Calculations on the Vac<sub>Si</sub>–O<sub>N</sub> center in sinoite (Si<sub>2</sub>N<sub>2</sub>O) (charge -3, atom: O with 2 Si at 1.60 Å, part of the defect) with r²SCAN yield an O Bader charge q (ground state) of -1.63 e and a Bader charge difference Δq of O (defective minus pristine crystal) of 0.01 e.

Calculations on C<sub>i</sub> in baddeleyite (ZrO<sub>2</sub>) (net charge +2 e) with r²SCAN yield a Bader partial charge q on one oxygen atom lying 3.3 Å from the defect center of -1.35 e, a ⟨q<sub>Bader</sub>⟩ over 2 Zr atoms at 3.3 Å from the defect centre of 2.66 e, a Bader partial charge q on one oxygen atom lying 3.4 Å from the defect center of -1.36 e, a Bader partial charge q on one oxygen atom lying 4.2 Å from the defect center of -1.34 e and a Bader partial charge q on one oxygen atom lying 4.4 Å from the defect center of -1.33 e.

Calculations on a surface O atom (bonded to H and Si, and to B of the adsorbate; donating an H bond to O; 0.1 Å below the adsorbate-free surface's top heavy atom) beside intact adsorbed BCl3 on OH/H-terminated Si(100)-(2×1) (one of each per dimer, all OH on the same side of the dimer row) (surface coverage 0.85 nm⁻²) with r²SCAN on r²SCAN+rVV10 geometries (remark: at best metastable, as a reacted form is lower) yield a ground-state QTAIM charge of O of -1.57 e and an O Bader charge (core-hole state, incl. hole charge) of -0.97 e.

Calculations on a surface O atom (bonded to Si, and to O of the adsorbate; 5.5 Å below the adsorbate-free surface's top heavy atom) beside adsorbed atomic O on trimethylsilylated α-cristobalite SiO<sub>2</sub>(101) (2.4 OSiMe3/nm², 2.4 OH/nm²) (surface coverage 0.61 nm⁻²) with r²SCAN on r²SCAN+rVV10 geometries (remark: one of several forms of this termination; at best metastable, as a reacted form is lower; a bond of the surface opens; less sure, as electrons probably drifted into a level that the hole pulls down) yield an O Bader charge (core-hole state, incl. hole charge) of -0.49 e.

Calculations on O<sub>i</sub> in Co [P6<sub>3</sub>/mmc, no. 194] (ferromagnetic phase, O at its ground-state site, 6 Co in its first shell) with RPBE yield a Bader charge on O of -1.10 e, a V<sub>Bader</sub>(O) of 7.5 Å3, a local magnetic moment on O of 0.17 μ_B and a total magnetic moment change ΔM with respect to the pristine host of 0.1 μ_B.

With r²SCAN on r²SCAN+rVV10 geometries, we obtain for an O atom (bonded to C and Si; O-C 1.42 Å, O-Si 1.64 Å) of intact adsorbed Si(OEt)4 on amorphous HfO<sub>2</sub> surface with OH at an areal density of 6.7 nm⁻² (surface coverage 0.84 nm⁻²) (remark: one small patch, and a learned potential made the glass; a bond of the surface opens) a ground-state QTAIM charge of O of -1.40 e, an O Bader charge (core-hole state, incl. hole charge) of -0.79 e and a Bader electrons gained by the adsorbate upon core-hole creation (overestimates the charge transfer) of 0.11.

Calculations on Mg<sub>Al</sub> in rhombohedral LaAlO<sub>3</sub> [R-3c, no. 167] (charge -1, atom: O with 1 Al at 1.84 Å, 1 Mg at 2.00 Å and 4 La at 2.46 to 2.88 Å, 2.0 Å from the defect) with r²SCAN yield an O Bader charge q (ground state) of -1.52 e and a Bader charge difference Δq of O (defective minus pristine crystal) of 0.03 e.

With r²SCAN on r²SCAN+rVV10 geometries, we obtain for a surface O atom (bonded to H and 2 Zn; accepting an H bond from O, donating an H bond to O; 0.3 Å above the adsorbate-free surface's top heavy atom) beside reacted acetic acid (split into C2H3O2 (on Zn) and H (on O)) on ZnO(0001) (wurtzite, hydroxylated, 5.6 bridging OH/nm²) (surface coverage 0.92 nm⁻²) (remark: the slab has an unscreened polarization field; other products may be lower) a ground-state QTAIM charge of O of -1.33 e and an O Bader charge (core-hole state, incl. hole charge) of -0.82 e.

With r²SCAN, we obtain for an O atom (bonded to 1 Al at 1.87 Å and 2 Hf at 2.02 to 2.21 Å; 1.7 Å into the monoclinic HfO2(001) from the electrode's outer plane) in a stack of metal-insulator-metal stack (monoclinic HfO<sub>2</sub>(001), Ti<sub>3</sub>AlC(001) electrodes) (remark: one small model of the interface; the stack's own moments are left out) a ground-state QTAIM charge of O of -1.54 e and an on-site electron population difference, core-hole state minus ground state, in bands within ~1 eV of E<sub>F</sub> of 0.00.

With r²SCAN on r²SCAN+rVV10 geometries, we obtain for a surface O atom (bonded to H and 2 Al, and to Mg of the adsorbate; donating 2 H bonds to O; 0.1 Å above the adsorbate-free surface's top heavy atom; one of 2 alike) beside intact adsorbed MgCp2 on (0001)-oriented α-Al<sub>2</sub>O<sub>3</sub> with its surface hydroxylated to 15.3 bridging OH per nm² (surface coverage 0.73 nm⁻²) (remark: partly dissociated, with a bond stretched by over 18%) a ground-state QTAIM charge of O of -1.54 e, an O Bader charge (core-hole state, incl. hole charge) of -0.98 e and a max–min spread in initial-state O 1s chemical shifts among like atoms of 0.15 eV.

With r²SCAN, we obtain for the O<sub>i</sub>–Ga<sub>In</sub> center in bixbyite In<sub>2</sub>O<sub>3</sub> [Ia-3, no. 206] (net charge 0, at the In lattice position having 6 O atoms 2.13 to 2.23 Å away) a Bader partial charge q on one oxygen atom lying 1.0 Å from the defect center of -0.69 e, a mean Bader charge on the 2 O atoms in the lower-valued of 2 groups at 2.1 Å from the defect centre of -1.29 e, a net Bader charge of one oxygen atom located 2.1 Å from the center of the defect, for the higher-valued of 2 kinds of site there of -0.74 e, a Bader partial charge q on one oxygen atom lying 2.3 Å from the defect center of -1.28 e, a Bader partial charge q on one oxygen atom lying 2.4 Å from the defect center of -1.29 e and a Bader partial charge q on one oxygen atom lying 2.9 Å from the defect center of -1.29 e.

Calculations on the H<sub>i</sub>–H<sub>i</sub> center in MgO (net charge 0 e) with r²SCAN yield a Bader partial charge q on one oxygen atom lying 1.6 Å from the defect center of -1.51 e, a ⟨q<sub>Bader</sub>⟩ over 3 Mg atoms at 1.9 Å from the defect centre of 1.66 e, a ⟨q<sub>Bader</sub>⟩ over 3 O atoms at 2.4 Å from the defect centre of -1.66 e, a Bader partial charge q on one magnesium atom lying 2.6 Å from the defect center of 1.67 e, a ⟨q<sub>Bader</sub>⟩ over 3 Mg atoms at 2.9 Å from the defect centre of 1.66 e and a ⟨q<sub>Bader</sub>⟩ over 3 O atoms at 3.1 Å from the defect centre of -1.67 e.

With r²SCAN, we obtain for N<sub>O</sub> in HfZrO<sub>4</sub> [Pc, no. 7] (polar orthorhombic, layer-by-layer Hf/Zr ordering on (001), defect charge -1, O site (nearest neighbors: 2 Hf at 2.12–2.24 Å, 2 Zr at 2.15–2.26 Å)) a Bader partial charge q on one oxygen atom lying 2.8 Å from the defect center of -1.32 e, a Bader partial charge q on one oxygen atom lying 2.9 Å from the defect center of -1.32 e, a Bader partial charge q on one oxygen atom lying 3.2 Å from the defect center of -1.33 e, a Bader partial charge q on one oxygen atom lying 3.4 Å from the defect center of -1.33 e, a ⟨q<sub>Bader</sub>⟩ over 2 O atoms at 3.5 Å from the defect centre of -1.34 e and a Bader partial charge q on one oxygen atom lying 3.7 Å from the defect center of -1.33 e.

With r²SCAN on r²SCAN+rVV10 geometries, we obtain for a surface O atom (bonded to H and 2 Ti, and to Ti of the adsorbate; 1.2 Å below the adsorbate-free surface's top heavy atom) beside the adsorbed product of the step O-Ti(OiPr)3* + H2O → O-Ti(OH)(OiPr)2* + iPrOH (earlier: Ti(OiPr)4 binds at O-H and loses OiPr as iPrOH) on TiO<sub>2</sub>(001) (anatase, hydroxylated, terminal OH at 4.7 nm⁻²) (surface coverage 0.78 nm⁻²) (remark: the real surface's full reconstruction is left out; the product may have lower forms) a ground-state QTAIM charge of O of -1.33 e and an O Bader charge (core-hole state, incl. hole charge) of -0.87 e.

Calculations on an O atom (in ClMoO2; bonded to Mo; accepting an H bond from O; one of 2 alike) of reacted MoO2Cl2 (split into ClMoO2 (on O) and Cl (on Ga)) on amorphous InGaZnO<sub>4</sub> surface with OH at an areal density of 6.9 nm⁻² (surface coverage 0.86 nm⁻²) with r²SCAN on r²SCAN+rVV10 geometries (remark: one small patch, and a learned potential made the glass; the surface is metastable, as it has a lower form; other products may be lower) yield a ground-state QTAIM charge of O of -0.89 e, an O Bader charge (core-hole state, incl. hole charge) of -0.58 e, a Bader electrons gained by the adsorbate upon core-hole creation (overestimates the charge transfer) of 0.30 and a max–min spread in initial-state O 1s chemical shifts among like atoms of 0.14 eV.

With r²SCAN, we obtain for an O atom (bonded to 1 Ti at 1.77 Å and 1 Hf at 1.93 Å with an angle of 145°; 2.9 Å from the defect's centre; 1.8 Å into the monoclinic HfO2(010) from the electrode's outer plane) at Al on Hf's site (3.3 Å into the monoclinic HfO2(010) from the electrode's outer plane) in a stack of TiN(001)/monoclinic HfO<sub>2</sub>(010)/TiN(001) capacitor with excess oxygen (3.7 atoms/nm²) (remark: one small model of the interface) a ground-state QTAIM charge of O of -1.18 e and an on-site electron population difference, core-hole state minus ground state, in bands within ~1 eV of E<sub>F</sub> of 0.00.

Calculations on a surface O atom (bonded to 2 Ge; level with the surface's top heavy atom; one of 6 alike) of bare (110)-oriented surface of rutile-structured GeO<sub>2</sub> with r²SCAN on r²SCAN+rVV10 geometries yield a ground-state QTAIM charge of O of -1.21 e and an O Bader charge (core-hole state, incl. hole charge) of -0.72 e.

Calculations on O at a vacancy trap on the Si sublattice of RhSi [Pnma, no. 62] (O with 2 Si and 1 Rh neighbors) with r²SCAN yield a Bader charge on O of -1.44 e and a V<sub>Bader</sub>(O) of 11.2 Å3.

With r²SCAN, we obtain for a vacancy of Ge next to interstitial O in zinc-blende SiGe [F-43m] (an ordered alloy, charge 0, atom: O with 2 Si at 1.69 Å, part of the defect) an O Bader charge q (ground state) of -1.67 e.

With r²SCAN on r²SCAN+rVV10 geometries, we obtain for an O atom (bonded to C; the lower in binding energy of 2 such; one of 3 alike) of gaseous pentacarbonyliron (Fe(CO)5) (isolated molecule) a ground-state QTAIM charge of O of -1.14 e and an O Bader charge (core-hole state, incl. hole charge) of -0.66 e.

With r²SCAN on r²SCAN+rVV10 geometries, we obtain for an O atom (bonded to C, and to Ti of the surface) of intact adsorbed CO on TiSi<sub>2</sub>(001) (Strukturbericht C54, clean surface) (surface coverage 0.64 nm⁻²) (remark: the thin slab distorts; the surface is metastable, as it has a lower form) a ground-state QTAIM charge of O of -1.15 e, an O Bader charge (core-hole state, incl. hole charge) of -0.75 e and a Bader electrons gained by the adsorbate upon core-hole creation (overestimates the charge transfer) of 0.80.

With r²SCAN, we obtain for oxygen on the nitrogen sublattice at the γ<sub>us</sub> configuration for (110) slip by 1/2[1-10] in TiN [Fm-3m, no. 225] a Bader charge on O at the site closest to the fault plane of -1.43 e, a d<sub>min</sub>(O–X) at the site nearest the fault plane, X = any neighboring atom of 2.047 Å, a Bader charge on O in the bulk-like region far from the fault of -1.45 e, a d<sub>NN</sub>(O) far from the fault of 2.202 Å and a V<sub>rel</sub> (far from the fault) of 0.9 Å3.